According to optB88-vdW, a (1 1 0)-oriented tetragonal Pt-Ni compound Pt2Ni3 surface (I4/mmm, no. 139) (7.6 Å thick) (remark: doubtful) has a magnetic moment of 0.47 Bohr magnetons per atom.

At the DFT-PBEsol level, triclinic Co2NiPd2Pt5Cu6 (P1, no. 1) shows a magnetic moment of 0.29 Bohr magnetons per atom.

According to DFT (r2SCAN), a (0 1 0)-oriented orthorhombic Cr-Fe-Rh compound CrFe2Rh3 surface (Cmmm, no. 65) (16.8 Å thick) (remark: doubtful) has a magnetic moment of 1.22 Bohr magnetons per atom.

According to DFT (r2SCAN), a (010) surface slab of Fe2PVO7 (~8 Å thick ({11-20} of the parent hexagonal lattice)) has a magnetic moment of 0.73 Bohr magnetons per atom.

At the DFT (r2SCAN) level, the (1 1 0) surface of monoclinic potassium plutonium chloride (K2PuCl6) (C2/m, no. 12) (11.7 Å thick) shows a magnetic moment of 0.44 Bohr magnetons per atom.

According to DFT (r2SCAN), the (001) surface of Ca2RhF8 (C2/m) (12.7 Å film) (remark: doubtful: two programs disagree under PBEsol) has a magnetic moment of 0.09 Bohr magnetons per atom.

At the DFT (r2SCAN) level, tetragonal V-Fe-Pt compound VFe2Pt9 (P4/mmm, no. 123) shows a magnetic moment of 0.94 Bohr magnetons per atom.

At the HISS level, orthorhombic indium vanadium oxide (In2VO5) (Cmcm, no. 63) shows a magnetic moment of 0.12 Bohr magnetons per atom.

According to v2-sregTM, tetragonal neodymium cobalt silicide (NdCoSi3) (I4mm, no. 107) has a magnetic moment of 0.66 Bohr magnetons per atom.

According to SOGGA, a (001) film of TiIn (about 10 Å thick ({10-10} on the underlying hexagonal axes), with Au for the outermost In) has a magnetic moment of 0.38 Bohr magnetons per atom.

According to HSEsol, a (1 0 0)-oriented tetragonal Co-Pt compound Co3Pt surface (I4/mmm, no. 139) (7.2 Å thick) (remark: doubtful: the cells may be in different spin or electronic states, so their differences needn't come from the stated change) has a magnetic moment of 1.62 Bohr magnetons per atom.

According to DFT (r2SCAN), the (001) surface of MoInO4 (P21/c) (7.3 Å film) has a magnetic moment of 0.00 Bohr magnetons per atom.

At the DFT-PBEsol level, tetragonal Co-Pd compound Co3Pd (I4/mmm, no. 139) shows a magnetic moment of 1.38 Bohr magnetons per atom.

At the DFT (r2SCAN) level, a (1 0 0)-oriented tetragonal Sr2Ag2NiO2Se2 surface (I4/mmm, no. 139) (5.9 Å thick) shows a magnetic moment of 0.21 Bohr magnetons per atom.

At the DFT (r2SCAN) level, a (110) surface slab of thorium monoantimonide (ThSb) (~11 Å thick, outermost Th replaced by Gd) shows a magnetic moment of 2.03 Bohr magnetons per atom.

At the DFT (r2SCAN) level, the (0 0 1) surface of orthorhombic iron monoaluminide (FeAl) (Imma, no. 74) (4.1 Å thick) shows a magnetic moment of 1.32 Bohr magnetons per atom.